r2SCAN meta-GGA run on Sr4Ca2Pt3Li3 (space group P1) finished: density = 4.608 g/cm³, mean distance to the nearest neighbour = 2.824 Å, lattice constant a = 7.513 Å, lattice constant b = 7.528 Å, lattice constant c = 8.008 Å, mean distance from Sr to its 6 nearest neighbours = 3.208 Å
HSE06 hybrid DFT run on ordered CsPbI2.25Br0.75 (space group Pm) finished: density = 4.976 g/cm³, mean distance to the nearest neighbour = 3.294 Å, lattice constant a = 10.81 Å, lattice constant b = 4.764 Å, lattice constant c = 17.77 Å, β of the conventional cell = 90.44 °
HSE06 hybrid DFT run on BaSrNiF6 (space group P3m1) finished: density = 5.349 g/cm³, mean distance to the nearest neighbour = 2.152 Å, lattice constant a = 5.718 Å, lattice constant c = 4.360 Å, mean distance from Ba to its 12 nearest neighbours = 2.787 Å, mean distance from Sr to its 12 nearest neighbours = 2.769 Å
r2SCAN meta-GGA run on Sr2IrCdIn (space group Cm) finished: density = 6.864 g/cm³, mean distance to the nearest neighbour = 2.915 Å, lattice constant a = 11.82 Å, lattice constant b = 4.390 Å, lattice constant c = 12.10 Å, β of the conventional cell = 113.6 °
r2SCAN meta-GGA run on Fe4Pd5 (space group I4/mmm) finished: density = 10.02 g/cm³, mean distance from Pd to its 12 nearest neighbours = 2.713 Å
DFT (PBEsol) run on MnCo3Ru2 (space group Amm2) finished: density = 10.75 g/cm³, mean distance to the nearest neighbour = 2.457 Å, lattice constant a = 3.992 Å, lattice constant b = 2.547 Å, lattice constant c = 13.18 Å, mean distance from Ru to its 12 nearest neighbours = 2.521 Å
r2SCAN meta-GGA run on MnNiV2O7 (space group C2) (remark: not the ground state) finished: density = 4.123 g/cm³, mean distance to the nearest neighbour = 1.774 Å, lattice constant a = 6.345 Å, lattice constant b = 8.556 Å, lattice constant c = 4.975 Å, β of the conventional cell = 102.4 °
r2SCAN meta-GGA run on ordered In0.6Ga0.4As0.6P0.2Sb0.2 (space group Cm) finished: density = 5.314 g/cm³, mean distance to the nearest neighbour = 2.545 Å, lattice constant a = 34.88 Å, lattice constant b = 4.235 Å, lattice constant c = 7.307 Å, β of the conventional cell = 94.13 °
r2SCAN meta-GGA run on Ag4CoIr3Te8 (space group R-3m) finished: density = 8.003 g/cm³, mean distance to the nearest neighbour = 2.627 Å, lattice constant a = 7.929 Å, lattice constant c = 23.87 Å, mean distance from Ir to its 6 nearest neighbours = 2.656 Å, mean distance from Co to its 6 nearest neighbours = 2.592 Å
r2SCAN meta-GGA run on Si5C3Sn2 (space group Cm) finished: density = 4.271 g/cm³, mean distance to the nearest neighbour = 2.033 Å, lattice constant a = 11.74 Å, lattice constant b = 3.568 Å, lattice constant c = 8.777 Å, β of the conventional cell = 118.9 °
r2SCAN meta-GGA run on Zr4Pd2Bi5Sb (space group Fmm2) finished: density = 10.06 g/cm³, mean distance to the nearest neighbour = 2.981 Å, lattice constant a = 8.112 Å, lattice constant b = 8.136 Å, lattice constant c = 17.45 Å, mean distance from Sb to its 5 nearest neighbours = 3.068 Å
r2SCAN meta-GGA run on LiMgSc8Ag2Zn4 (space group P2/m) finished: density = 4.583 g/cm³, mean distance to the nearest neighbour = 2.888 Å, lattice constant a = 8.326 Å, lattice constant b = 4.800 Å, lattice constant c = 8.349 Å, β of the conventional cell = 109.5 °
r2SCAN meta-GGA run on Sr2CaLaNi8 (space group R3m) finished: density = 7.080 g/cm³, mean distance to the nearest neighbour = 2.703 Å, lattice constant a = 5.148 Å, lattice constant c = 25.25 Å, mean distance from Ca to its 16 nearest neighbours = 3.042 Å, mean distance from Sr to its 16 nearest neighbours = 3.055 Å
HSE06+D3 run on HfTiZrS3Se3 (space group R3) finished: density = 5.181 g/cm³, mean distance to the nearest neighbour = 2.500 Å, lattice constant a = 6.272 Å, lattice constant c = 18.36 Å, mean distance from Hf to its 6 nearest neighbours = 2.585 Å, mean distance from Ti to its 6 nearest neighbours = 2.501 Å
r2SCAN meta-GGA run on TaNb3Se3S3 (space group Pm) finished: density = 6.782 g/cm³, mean distance to the nearest neighbour = 2.498 Å, lattice constant a = 6.421 Å, lattice constant b = 3.411 Å, lattice constant c = 9.137 Å, β of the conventional cell = 104.1 °
HSE06 hybrid DFT run on Tl2SeSO4F2 (space group Pm) finished: density = 4.929 g/cm³, mean distance to the nearest neighbour = 1.871 Å, lattice constant a = 4.691 Å, lattice constant b = 6.222 Å, lattice constant c = 7.459 Å, β of the conventional cell = 105.8 °
r2SCAN meta-GGA run on V8Au2AlSiB4 (space group Imm2) finished: density = 7.524 g/cm³, mean distance to the nearest neighbour = 2.225 Å, lattice constant a = 2.965 Å, lattice constant b = 26.14 Å, lattice constant c = 5.126 Å, mean distance from Al to its 12 nearest neighbours = 2.803 Å
r2SCAN meta-GGA run on Ba2SrFe3O9 (space group P-3m1) finished: density = 6.267 g/cm³, mean distance to the nearest neighbour = 2.110 Å, lattice constant a = 5.524 Å, lattice constant c = 6.757 Å, mean distance from Ba to its 12 nearest neighbours = 2.770 Å, mean distance from Sr to its 12 nearest neighbours = 2.742 Å
r2SCAN meta-GGA run on Ti3VZnAlC2 (space group Cm) finished: density = 4.877 g/cm³, mean distance to the nearest neighbour = 2.240 Å, lattice constant a = 27.39 Å, lattice constant b = 3.013 Å, lattice constant c = 5.226 Å, β of the conventional cell = 100.9 °
DFT (PBEsol) run on Ag3AuSn (space group Cm) finished: density = 11.88 g/cm³, mean distance to the nearest neighbour = 2.865 Å, mean distance from Ag to its 12 nearest neighbours = 2.934 Å, mean distance from Au to its 12 nearest neighbours = 2.934 Å
r2SCAN+D3(BJ) run on HfNb2Te6 (space group C2/m) finished: density = 7.522 g/cm³, mean distance to the nearest neighbour = 2.795 Å, lattice constant a = 14.91 Å, lattice constant b = 3.759 Å, lattice constant c = 9.472 Å, β of the conventional cell = 109.9 °
HSE06 hybrid DFT run on Cs3PSe2S (space group Cm) finished: density = 3.817 g/cm³, mean distance to the nearest neighbour = 2.746 Å, mean distance from S to its nearest neighbour = 2.081 Å, mean distance from Se to its nearest neighbour = 2.281 Å
r2SCAN meta-GGA run on ordered TaPtSi0.75Ge0.25 (space group Cm) finished: density = 14.73 g/cm³, mean distance to the nearest neighbour = 2.506 Å, lattice constant a = 8.373 Å, lattice constant b = 7.011 Å, lattice constant c = 6.996 Å, β of the conventional cell = 114.2 °
r2SCAN meta-GGA run on PdCu3Ag5 (space group Imm2) finished: density = 10.19 g/cm³, mean distance to the nearest neighbour = 2.670 Å, lattice constant a = 3.978 Å, lattice constant b = 8.276 Å, lattice constant c = 8.284 Å, mean distance from Cu to its 12 nearest neighbours = 2.749 Å
r2SCAN meta-GGA run on Y3Pd3Si2Ge (space group P-62m) finished: density = 7.005 g/cm³, mean distance to the nearest neighbour = 2.719 Å, lattice constant a = 6.838 Å, lattice constant c = 4.184 Å, mean distance from Pd to its 12 nearest neighbours = 2.979 Å
r2SCAN meta-GGA run on V4Pd3 (space group P6/mmm) finished: density = 8.649 g/cm³, mean distance to the nearest neighbour = 2.433 Å, lattice constant a = 5.018 Å, lattice constant c = 4.605 Å, mean distance from Pd to its 12 nearest neighbours = 2.683 Å
r2SCAN meta-GGA run on SrMgGa (space group Pnma) finished: density = 3.696 g/cm³, mean distance to the nearest neighbour = 3.026 Å, lattice constant a = 7.972 Å, lattice constant b = 4.779 Å, lattice constant c = 8.568 Å, mean distance from Ga to its 9 nearest neighbours = 3.179 Å
DFT (PBEsol) run on ordered EuMg2Si0.5Ge1.5 (space group Amm2) finished: density = 4.998 g/cm³, mean distance to the nearest neighbour = 2.725 Å, lattice constant a = 6.130 Å, lattice constant b = 6.123 Å, lattice constant c = 11.46 Å, mean distance from Ge to its 5 nearest neighbours = 2.668 Å
r2SCAN meta-GGA run on Mn2Al3Cd9 (space group C2) finished: density = 7.073 g/cm³, mean distance to the nearest neighbour = 2.768 Å, lattice constant a = 7.094 Å, lattice constant b = 8.296 Å, lattice constant c = 9.612 Å, β of the conventional cell = 93.40 °
HSE06 hybrid DFT run on HfTi3O8 (space group Immm) finished: density = 5.735 g/cm³, mean distance to the nearest neighbour = 1.953 Å, lattice constant a = 6.038 Å, lattice constant b = 6.540 Å, lattice constant c = 6.600 Å, mean distance from Ti to its 6 nearest neighbours = 1.963 Å
r2SCAN meta-GGA run on Cu2Rh2Al7 (space group C2/m) finished: density = 5.604 g/cm³, mean distance to the nearest neighbour = 2.461 Å, lattice constant a = 6.110 Å, lattice constant b = 7.659 Å, lattice constant c = 6.759 Å, β of the conventional cell = 102.1 °
r2SCAN meta-GGA run on ordered Ti5Si0.5Ge0.5 (space group C2/m) finished: density = 4.926 g/cm³, mean distance to the nearest neighbour = 2.732 Å, lattice constant a = 7.837 Å, lattice constant b = 7.667 Å, lattice constant c = 6.790 Å, β of the conventional cell = 106.8 °